Computed values

GaPt6Ni5 in Cmmm
functional: r2SCAN meta-GGA
per-atom electron population of the occupied Ni(3d) states: 8.7
occupied Ni 3d band center relative to the Fermi level: -2.03 eV
per-atom electron population of the occupied Pt(5d) states: 9.0
occupied Pt 5d band center relative to the Fermi level: -3.72 eV
per-atom electron population of the occupied Ga(4s) states: 1.2
occupied Ga 4s band center relative to the Fermi level: -7.69 eV

AcH3F6 in R3m
functional: r2SCAN meta-GGA
per-atom electron population of the occupied Ac(6d) states: 0.8
occupied Ac 6d band center relative to the valence band maximum: -2.01 eV
per-atom electron population of the occupied Ac(5f) states: 0.4
occupied Ac 5f band center relative to the valence band maximum: -1.35 eV
per-atom electron population of the occupied H(1s) states: 0.3
occupied H 1s band center relative to the valence band maximum: -5.09 eV

U2FeSe5 in C2/c
functional: r2SCAN meta-GGA
per-atom electron population of the occupied Fe(3d) states: 6.3
occupied Fe 3d band center relative to the valence band maximum: -3.57 eV
per-atom electron population of the occupied U(6d) states: 2.3
per-atom electron population of the occupied U(5f) states: 2.9
occupied U 5f band center relative to the valence band maximum: -0.85 eV
per-atom electron population of the occupied Se(4p) states: 4.5

In2IrBa8 in C2/m
functional: r2SCAN meta-GGA
per-atom electron population of the occupied Ba(5p) states: 6.0
occupied Ba 5p band center relative to the Fermi level: -14.35 eV
per-atom electron population of the occupied Ir(5d) states: 8.8
occupied Ir 5d band center relative to the Fermi level: -1.81 eV
per-atom electron population of the occupied In(5s) states: 1.7
occupied In 5s band center relative to the Fermi level: -4.81 eV

NiAuIn2 in P-3m1
functional: r2SCAN meta-GGA
per-atom electron population of the occupied Ni(3d) states: 8.9
occupied Ni 3d band center relative to the Fermi level: -1.67 eV
per-atom electron population of the occupied Au(5d) states: 9.6
occupied Au 5d band center relative to the Fermi level: -5.01 eV
per-atom electron population of the occupied In(5s) states: 1.3
occupied In 5s band center relative to the Fermi level: -5.44 eV

Sn2Co4ScGe4 in I-42m
functional: r2SCAN meta-GGA
per-atom electron population of the occupied Sc(3d) states: 1.8
occupied Sc 3d band center relative to the Fermi level: -2.58 eV
per-atom electron population of the occupied Co(3d) states: 8.1
occupied Co 3d band center relative to the Fermi level: -2.16 eV
per-atom electron population of the occupied Sn(5s) states: 1.4
occupied Sn 5s band center relative to the Fermi level: -8.19 eV

SrGa2S4 in Cccm
functional: r2SCAN meta-GGA
per-atom electron population of the occupied Ga(4s) states: 0.9
occupied Ga 4s band center relative to the valence band maximum: -6.89 eV
per-atom electron population of the occupied Ga(4p) states: 1.7
per-atom electron population of the occupied S(3p) states: 4.8
occupied S 3p band center relative to the valence band maximum: -1.81 eV

Ca2Ba2Sb2O in I4/mmm
functional: r2SCAN+rVV10
per-atom electron population of the occupied Ba(5p) states: 6.0
occupied Ba 5p band center relative to the valence band maximum: -13.29 eV
per-atom electron population of the occupied Sb(5s) states: 1.8
occupied Sb 5s band center relative to the valence band maximum: -8.09 eV
per-atom electron population of the occupied Sb(5p) states: 4.9
occupied Sb 5p band center relative to the valence band maximum: -1.22 eV

NpHgBi2O8 in Cmmm
functional: r2SCAN meta-GGA
per-atom electron population of the occupied Bi(6s) states: 1.7
occupied Bi 6s band center relative to the Fermi level: -8.74 eV
per-atom electron population of the occupied Bi(6p) states: 1.1
occupied Bi 6p band center relative to the Fermi level: -4.53 eV
per-atom electron population of the occupied Hg(5d) states: 9.8
occupied Hg 5d band center relative to the Fermi level: -5.72 eV

Ni2ScLaSi2 in P-3m1
functional: r2SCAN meta-GGA
per-atom electron population of the occupied La(5d) states: 2.1
occupied La 5d band center relative to the Fermi level: -2.23 eV
per-atom electron population of the occupied La(4f) states: 0.2
occupied La 4f band center relative to the Fermi level: -1.52 eV
per-atom electron population of the occupied Sc(3d) states: 2.0
occupied Sc 3d band center relative to the Fermi level: -2.54 eV

TiS2 in R-3m
functional: r2SCAN+rVV10
per-atom electron population of the occupied Ti(3d) states: 2.6
per-atom electron population of the occupied S(3p) states: 4.5
occupied S 3p band center relative to the valence band maximum: -3.01 eV

Rb3La3ZrTe8 in R-3m
functional: r2SCAN+rVV10
per-atom electron population of the occupied Rb(4p) states: 6.0
occupied Rb 4p band center relative to the valence band maximum: -10.94 eV
per-atom electron population of the occupied La(5d) states: 1.8
per-atom electron population of the occupied La(4f) states: 0.2
occupied La 4f band center relative to the valence band maximum: -0.83 eV
per-atom electron population of the occupied Zr(4d) states: 2.6

Pb2BaCs3F9 in P-3m1
functional: r2SCAN meta-GGA
per-atom electron population of the occupied Cs(5p) states: 5.9
occupied Cs 5p band center relative to the valence band maximum: -7.69 eV
per-atom electron population of the occupied Ba(5p) states: 5.9
occupied Ba 5p band center relative to the valence band maximum: -10.77 eV
per-atom electron population of the occupied Pb(6s) states: 1.9
occupied Pb 6s band center relative to the valence band maximum: -5.09 eV

Ga2La3Si in Pnma
functional: r2SCAN meta-GGA
per-atom electron population of the occupied La(5d) states: 2.1
occupied La 5d band center relative to the Fermi level: -1.54 eV
per-atom electron population of the occupied La(4f) states: 0.1
occupied La 4f band center relative to the Fermi level: -1.24 eV
per-atom electron population of the occupied Ga(4s) states: 1.2
occupied Ga 4s band center relative to the Fermi level: -5.86 eV

ZnZr4Sb in P4/mcc
functional: r2SCAN meta-GGA
per-atom electron population of the occupied Zr(4d) states: 3.2
occupied Zr 4d band center relative to the Fermi level: -1.31 eV
per-atom electron population of the occupied Zn(3d) states: 9.9
occupied Zn 3d band center relative to the Fermi level: -7.01 eV
per-atom electron population of the occupied Sb(5s) states: 1.5
occupied Sb 5s band center relative to the Fermi level: -10.44 eV

Rb3La3NpS8 in R-3m
functional: r2SCAN+rVV10
per-atom electron population of the occupied Rb(4p) states: 6.0
occupied Rb 4p band center relative to the valence band maximum: -10.51 eV
per-atom electron population of the occupied La(5d) states: 1.7
per-atom electron population of the occupied La(4f) states: 0.2
occupied La 4f band center relative to the valence band maximum: -1.43 eV
per-atom electron population of the occupied Np(6d) states: 2.3